DFT results

PdAuCu3 (C2/c), +3% shear strain between [010] and [100] by PET-MAD-S 1.6 (machine-learned potential) → ΔE vs. the undeformed cell 2.204 meV/atom, σ_shear 1.791 GPa
ordered AlP0.8Sb0.2 (R3m), under uniaxial strain of +1.5% in the [0001] direction, other dimensions fixed by DFT (r2SCAN) → ΔE vs. the undeformed cell 2.550 meV/atom, uniaxial stress (tension positive) 2.426 GPa
ordered Ta0.25Nb0.75P2 (P1), +2.4% (001) biaxial strain by GAM (remark: doubtful: it relaxed to a cell whose proportions differ from the given one's by over 8%) → ΔE vs. the undeformed cell 10.31 meV/atom, average in-plane stress (σ_xx + σ_yy)/2 (tensile > 0) 4.867 GPa
In3Al2P3As2 (R3m), -3.6% biaxial strain in the (0001) plane by PET-OMat-S+D3(BJ) (machine-learned potential) → ΔE vs. the undeformed cell 29.23 meV/atom, average in-plane stress (σ_xx + σ_yy)/2 (tensile > 0) -5.494 GPa
Ba4TiRuO8 (Cmmm), -1.5% strain applied along the [010] axis by MACE-MPA-0 (machine-learned potential) → ΔE vs. the undeformed cell 1.536 meV/atom, uniaxial stress (tension positive) -2.092 GPa
ordered InAs0.875Sb0.125 (P-4m2), +1.2% (001) biaxial strain by DFT (PBEsol) → ΔE vs. the undeformed cell 1.505 meV/atom, average in-plane stress (σ_xx + σ_yy)/2 (tensile > 0) 0.739 GPa
TiGeSe (P4/nmm), +0.5% strain applied along the [100] axis by DFT (PBEsol) → ΔE vs. the undeformed cell 0.180 meV/atom, uniaxial stress (tension positive) 0.958 GPa
Zr3GeO8 (I-42m), +0.8% strain applied along the [001] axis by DFT (r2SCAN) → ΔE vs. the undeformed cell 0.542 meV/atom, uniaxial stress (tension positive) 2.260 GPa
LuTaSe4 (P2/c), +3.6% [001]/[010] shear strain by PET-OMat-S (machine-learned potential) → ΔE vs. the undeformed cell 2.001 meV/atom, σ_shear 0.733 GPa
Ni5Ag3 (Fmmm), -3.6% strain applied along the [100] axis by PET-OMat-S (machine-learned potential) → ΔE vs. the undeformed cell 9.704 meV/atom, uniaxial stress (tension positive) -7.079 GPa
NaCl-type cadmium selenide, +1.5% strain applied along the [001] axis by MACE-MPA-0 (machine-learned potential) → ΔE vs. the undeformed cell 1.142 meV/atom, uniaxial stress (tension positive) 0.997 GPa
thallium(I) telluride (Tl2Te) (P-3m1), +4.5% (0001) biaxial strain, out-of-plane dimension fixed by DFT (r2SCAN) (remark: doubtful: two programs disagree under PBEsol) → ΔE vs. the undeformed cell 20.36 meV/atom